Simulation summary

formula; space group; system; functional; remark; result
Pt₂Al₃; #164; under +2.25% shear between [0001] and [11̄00]; PBEsol; -; "density of states within about 0.2 eV of the Fermi level 0.174 states/eV per atom; energy relative to the unstrained cell 2.061 meV/atom; shear stress 1.861 GPa"
Ga4S4SeTe; C2/m; at 3 GPa; MS1; -; density of states within about 0.2 eV of the Fermi level 0.387 states/eV per atom
Nb₃ZnIn₂; #123; under 3 GPa pressure; PBEsol; doubtful; density of states within about 0.2 eV of the Fermi level 0.420 states/eV per atom
TiWAs; #189; -; LAK; -; density of states within about 0.2 eV of the Fermi level 0.349 states/eV per atom
TaCu₅; #12; -; PBEsol; -; "density of states within about 0.2 eV of the Fermi level 0.390 states/eV per atom; energy relative to the P4/mmm structure 37.41 meV/atom"
Mn2CuPb; F-43m; -; MVS; -; "density of states within about 0.2 eV of the Fermi level 0.392 states/eV per atom; mean Fermi velocity 4.793 10⁵ m/s; spin polarisation near the Fermi level 29.30 %; largest spin moment on one atom 3.967 μB"
RePd2Co; I4/mmm; -; r2SCAN; -; "density of states within about 0.2 eV of the Fermi level 0.909 states/eV per atom; mean Fermi velocity 3.489 10⁵ m/s; shear modulus (Hill average) 114.1 GPa; Young's modulus (Hill average) 300.4 GPa; elastic constant C11 353.4 GPa; elastic constant C12 263.9 GPa"
Y₂AgCd; #123; (001) in-plane biaxial strain of +1.2%; r2SCAN; -; "density of states within about 0.2 eV of the Fermi level 0.686 states/eV per atom; mean Fermi velocity 4.111 10⁵ m/s; mean in-plane stress, positive in tension 1.233 GPa"
1T-NbSe2; P-3m1; -2.4% uniaxial strain along [1-100]; MS-PBEl; -; "density of states within about 0.2 eV of the Fermi level 0.550 states/eV per atom; mean Fermi velocity 4.923 10⁵ m/s"
rock-salt cadmium telluride; -; +1.6% [001] uniaxial strain; r2SCAN; -; "density of states within about 0.2 eV of the Fermi level 0.410 states/eV per atom; mean Fermi velocity 5.027 10⁵ m/s; energy relative to the unstrained cell 1.435 meV/atom; uniaxial stress, positive in tension 1.107 GPa"
CrRu₂Rh₆; #12; (001) plane strained biaxially by +2.4%, remaining dimensions unchanged; PBEsol; -; "density of states within about 0.2 eV of the Fermi level 1.183 states/eV per atom; energy relative to the unstrained cell 31.66 meV/atom; mean in-plane stress, positive in tension 14.80 GPa"
LiRuO₃; #166; -; r²SCAN-L; -; density of states within about 0.2 eV of the Fermi level 0.516 states/eV per atom
BaHfPd₂Sb₂; #164; -; r2SCAN; -; density of states within about 0.2 eV of the Fermi level 0.344 states/eV per atom
Pt₃GeS₄; #25; -; AM05; -; density of states within about 0.2 eV of the Fermi level 0.509 states/eV per atom
Ga4BP4Sb; R3m; -; PBEsol; -; density of states within about 0.2 eV of the Fermi level 0.120 states/eV per atom
CrMoN₂; #164; -; r2SCAN; -; "density of states within about 0.2 eV of the Fermi level 0.649 states/eV per atom; mean Fermi velocity 4.475 10⁵ m/s"
Mo₂Cr₃Fe; #166; -; r2SCAN; doubtful: a missing or small moment may come from starting with too little spin, or none; density of states within about 0.2 eV of the Fermi level 1.343 states/eV per atom
B2 RhAl; Pm-3m; -1% biaxial strain in the (110) plane; TASK; -; "density of states within about 0.2 eV of the Fermi level 0.252 states/eV per atom; mean Fermi velocity 6.286 10⁵ m/s"
Pd₄In₃Sn₂Sb; #156; -; MS0; -; density of states within about 0.2 eV of the Fermi level 0.328 states/eV per atom
ordered Hf₀.₂₅Ti₀.₇₅C; #47; -; r2SCAN; -; density of states within about 0.2 eV of the Fermi level 0.252 states/eV per atom
YCdAl; #194; -; PBEsol; -; density of states within about 0.2 eV of the Fermi level 0.708 states/eV per atom
Au3In4Sn; P4mm; -; LDA; -; density of states within about 0.2 eV of the Fermi level 0.344 states/eV per atom
PuNTe; P4/nmm; +2% biaxial strain in the (001) plane; PBEsol; -; "density of states within about 0.2 eV of the Fermi level 1.686 states/eV per atom; spin polarisation near the Fermi level 72.29 %; largest spin moment on one atom 3.955 μB; energy relative to the unstrained cell 8.585 meV/atom; mean in-plane stress, positive in tension 3.870 GPa"
Mn₃Fe₃PtCo; #99; (001) in-plane biaxial strain of +1.5%; PBEsol; doubtful; "density of states within about 0.2 eV of the Fermi level 1.202 states/eV per atom; spin polarisation near the Fermi level 2.68 %; largest spin moment on one atom 1.974 μB; energy relative to the unstrained cell 4.846 meV/atom; mean in-plane stress, positive in tension 4.807 GPa"